Calculations on Pd with r²SCAN+rVV10 yield a lattice constant a of 3.894 Å. In experiments on Pd (Fm-3m), a = 3.891 Å (fcc, powder, 298 K, X-ray diffraction).
With r²SCAN, we obtain for kieserite-type FeSO$_4$·H$_2$O an isotropic shear modulus of 25.1 GPa, an isotropic Young's modulus of 64.7 GPa, an isotropic Poisson's ratio of 0.288, an elastic constant C12 of 58.4 GPa, an elastic constant C13 of 33.5 GPa and an elastic constant C44 of 23.8 GPa.
Calculations on B2 PdAl with r²SCAN+D4 yield an energy of formation of -0.90 eV per atom. As measured, PdAl (phase not stated) has a formation enthalpy of -180 kJ/mol.
Calculations on perovskite KZnF3 (Pm-3m) with B3LYP yield an electronic permittivity of 2.18. Measurements on it find an electronic permittivity of 2.34 (cubic perovskite).
Calculations on PrH2 (Fm-3m) with PET-OMat (a learned potential that was trained on PBE), at its own relaxed structure and not DFT's yield an energy of formation of -0.61 eV per atom. As measured, it has a formation enthalpy of -47.4 kcal/mol (298 K).
With revPBE, we obtain for Cs3Bi2Br9 (P-3m1) a lattice constant a of 8.521 Å and a lattice constant c of 10.473 Å. Experimentally, it has a = 7.972, c = 9.867 Å (X-ray diffraction).
With HSE, we obtain for BaLa$_2$In$_2$Se$_7$ (Pbam, #55) a computed least direct gap of 1.61 eV.
With PBE+D3, we obtain for covellite CuS (P63/mmc) a lattice constant a of 3.753 Å and a lattice constant c of 16.215 Å. In experiments on it, a = 3.79, c = 16.38 Å (covellite type (B18)).